Task: estimate the LAK on r2SCAN geometries result for an O atom (bonded to 1 In, 1 Ga and 1 Zn; 2.64 Å from the defect) at an O vacancy holding one H (charge +1; as H on metal; the missing O was bonded to 2 In, 1 Ga and 1 Zn; nearest metals Ga at 1.8 Å, In at 2.2 Å, In at 2.3 Å, Zn at 2.4 Å and In at 3.6 Å) in amorphous InGaZnO$_4$ cooled from the melt at 270 K/ps (remark: such values missed their lab check; a learned potential made the glass).
Answer: ¹⁷O quadrupolar coupling constant C_Q 4.56 MHz